Computed values

harmonic transition-state theory on optB88-vdW//rev-vdW-DF2 predicts that the reaction Ru(Me-amd)2(CO)2* → Ru(CH3NC(CH3)NCH2)(Me-amd)(CO)2* + H* on Ru(0001) precovered with 13.2 Al per nm² (1.59 nm² cell, Me-amd: N,N'-dimethylacetamidinate) (remark: the same calculation in rev-vdW-DF2 missed its lab check on clean surfaces' barriers; the barrier may be too high, as the path starts above the reactants' lowest state; the surface itself rearranges; the layer rearranges into a higher form than its reference, and a lower one may exist; the search may have missed a lower arrangement of the layer; may be too fast, as any rise to the separated fragments isn't counted) has a log10 of the forward rate constant in s⁻¹ at 200 °C of -8.8, a log10 of the forward rate constant in s⁻¹ at 300 °C of -5.2, a log10 of the forward rate constant in s⁻¹ at 400 °C of -2.5 and a log10 of the reactive sticking coefficient at 300 °C of -9.8.

harmonic transition-state theory on optB88-vdW//rev-vdW-DF2 gives the step Mo((CH3)3CN)2(N(CH3)2)2* ⟶ Mo((CH3)3CN)2(CH3NCH2)(N(CH3)2)* + H* over Mo(321) bearing 9.0 × 10¹⁴ NH cm⁻² (1.67 nm² of surface per periodic cell) (remark: the same calculation in rev-vdW-DF2 missed its lab check on clean surfaces' barriers; the layer rearranges into a higher form than its reference, and a lower one may exist; it may split as it lands; the search may have missed a lower arrangement of the layer; may be too fast, as any rise to the separated fragments isn't counted) a log10 of the forward rate constant in s⁻¹ at 200 °C of 7.9, a log10 of the forward rate constant in s⁻¹ at 300 °C of 9.0 and a log10 of the forward rate constant in s⁻¹ at 400 °C of 9.9.